Simulation summary

At the PBEsol+D3(BJ) level, a neutral Se vacancy (next to 2 Bi and 4 Sb) in a sheet of BiSb3Se3Te3 (20-atom cell) (remark: doubtful) shows an E_vac − E_VBM of 4.42 eV.
At the MACE-MPA-0+D3(BJ) (machine-learned potential) level, an In dopant on a Ge site (InGe) in ilmenite-type ZnGeO3 [R-3, rhombohedral] (site fraction 1/8) shows a ΔE_sub of 1.88 eV.